Computed values

Compound & Space group & System & Theory & Remark & Result & measured \\
\hline
zinc-blende CdTe & F$\bar{4}$3m, cubic & - & HSE06 hybrid DFT & - & calculated bandgap 1.57 eV & band gap = 1.43 eV (zincblende, 298 K) \\
B2 FeCo & Pm-3m & - & r2SCAN meta-GGA & - & heat of formation -0.22 eV/atom & - \\
MoCoPd3P5 & P4/nmm & - & r²SCAN+rVV10 & - & heat of formation -0.20 eV/atom & - \\
Ir2FeAl & Fm-3m & - & r2SCAN meta-GGA & - & net magnetic moment μ 1.14 μ_B/atom & - \\
Ba$_{2}$HfNbTe$_{6}$ & P2$_{1}$/m, monoclinic & - & r2SCAN meta-GGA & the magnetic order is undecided & maximum on-site magnetic moment 0.92 μB; saturation magnetic polarisation J$_{s}$ 0.04 T; absolute spin polarisation at the Fermi level 86 %; E(lowest non-FM order) − E(FM) 0.0 meV per magnetic atom & - \\
Zr3I4Br2 & P31m & - & r2SCAN meta-GGA & - & heat of formation -1.11 eV/atom & - \\
Cu5NiSc6O13 & P-6m2 & - & r²SCAN+U & - & heat of formation -2.61 eV/atom & - \\
CsRb$_{2}$I$_{2}$ & P$\bar{3}$m1, trigonal & - & rev-vdW-DF2 & - & mass per unit volume 3.02 g/cm³; E$_{hull}$ (compound itself excluded from the hull) 56 meV atom⁻¹; total density of states (TDOS) at E$_{F}$ 0.22 per eV per atom & - \\
Mg3N2 & P-3m1 & - & r2SCAN meta-GGA & - & heat of formation -0.79 eV/atom & Mg3N2 (Ia-3): formation enthalpy = -461.2 kJ/mol (298 K) \\
Cr$_{2}$V$_{2}$O$_{7}$ & P$\bar{1}$, triclinic & - & r²SCAN+U & - & bulk modulus 217 GPa & - \\
VCr$_{2}$CoAs$_{3}$ & C2/m, monoclinic & - & r²SCAN+rVV10 & the magnetic order is undecided & net magnetic moment μ 0.00 μ_B/atom & - \\
FeCr$_{3}$N$_{8}$ & P$\bar{6}$m2, hexagonal & - & r2SCAN meta-GGA & - & mass per unit volume 5.64 g/cm³; E$_{hull}$ (compound itself excluded from the hull) 312 meV atom⁻¹; cohesive energy 4.60 eV/atom & - \\
Cu$_{2}$SeO$_{6}$ & P$\bar{1}$, triclinic & - & r²SCAN+U & - & mass per unit volume 4.68 g/cm³; E$_{hull}$ (compound itself excluded from the hull) 35 meV atom⁻¹ & - \\
LuCoO$_{3}$ & P6$_{3}$cm, hexagonal & - & r²SCAN+U & the magnetic order is undecided & maximum on-site magnetic moment 1.89 μB; saturation magnetic polarisation J$_{s}$ 0.00 T; absolute spin polarisation at the Fermi level 0.00 %; E(lowest non-FM order) − E(FM) 0.0 meV per magnetic atom & - \\
CoGeS$_{3}$ & C222$_{1}$, orthorhombic & - & r2SCAN meta-GGA & - & calculated volume deformation potential a$_{V}$ of the bandgap 1.01 eV; dE_g/dP -26.1 meV per GPa; calculated dE_g^dir/d ln V 2.62 eV; relative increase in magnetic moments upon 1% volume expansion 0.40 % & - \\
Ru$_{4}$B & Pbcm, orthorhombic & - & r2SCAN meta-GGA & - & net magnetic moment μ 0.00 μ_B/atom & - \\
SrLaCuN2 & C2/m & - & r2SCAN meta-GGA & - & net magnetic moment μ 0.00 μ_B/atom & - \\
SrRh$_{2}$Se$_{4}$ & P2$_{1}$/m, monoclinic & - & r2SCAN meta-GGA & - & mass per unit volume 5.98 g/cm³; E$_{hull}$ (compound itself excluded from the hull) 59 meV atom⁻¹; cohesive energy 4.24 eV/atom & - \\
K$_{2}$SiB$_{6}$As & R$\bar{3}$m, rhombohedral & - & r2SCAN meta-GGA & - & mass per unit volume 2.73 g/cm³; cohesive energy 4.79 eV/atom & - \\
TiTa$_{2}$V$_{2}$C$_{4}$As & P6$_{3}$/mmc, hexagonal & - & DFT (PBEsol) & - & G-modulus 185.6 GPa; Young's modulus E 453 GPa & - \\
PaCo$_{2}$ & I4$_{1}$/amd, tetragonal & (105)-oriented surface & r2SCAN meta-GGA & - & surface energy 1.19 J m⁻² & - \\
Mn$_{2}$CoPd$_{2}$ & I4/mmm, tetragonal & - & r2SCAN meta-GGA & - & heat of formation -0.27 eV/atom & - \\
AuCrF7 & P21 & - & r²SCAN+U+rVV10 & - & heat of formation -1.92 eV/atom & - \\
Hf$_{2}$Se$_{3}$ & Cc, monoclinic & - & r2SCAN meta-GGA & - & bulk modulus 74 GPa & - \\
Ba2Sc2Se5 & Cmcm & - & r2SCAN meta-GGA & - & net magnetic moment μ 0.00 μ_B/atom & - \\
Bi$_{3}$InTe$_{6}$ & R3m, rhombohedral & - & r²SCAN+rVV10 & without spin-orbit coupling & calculated bandgap 0.28 eV & - \\
Ti$_{2}$Co$_{3}$RhIn$_{2}$ & P4/nmm, tetragonal & - & DFT (PBEsol) & - & calculated bandgap 0.00 eV & - \\
DyMn$_{3}$Co$_{2}$ & Cmmm, orthorhombic & - & r2SCAN meta-GGA & - & mass per unit volume 8.02 g/cm³; E$_{hull}$ (compound itself excluded from the hull) 131 meV atom⁻¹; total density of states (TDOS) at E$_{F}$ 0.54 per eV per atom & - \\
Cs$_{3}$Li$_{2}$I$_{5}$ & Pnma, orthorhombic & - & r2SCAN meta-GGA & - & heat of formation -1.61 eV/atom & - \\
Li$_{2}$Mn$_{2}$GeO$_{5}$ & Cmc2$_{1}$, orthorhombic & (001)-oriented surface & r2SCAN meta-GGA & - & surface energy 0.45 J m⁻² & - \\
SbSe$_{2}$ & C2/m, monoclinic & spin-restricted & r²SCAN+rVV10 & - & average volume per atom 28.4 Å3/atom & - \\
LiI & Fm$\bar{3}$m, cubic & - & r2SCAN meta-GGA & - & mass per unit volume 4.08 g/cm³; E$_{hull}$ (compound itself excluded from the hull) 23 meV atom⁻¹; cohesive energy 2.78 eV/atom & density = 4.06 g/cm³ (298 K), cohesive energy = 128 kcal/mol (six-coordinate structure) \\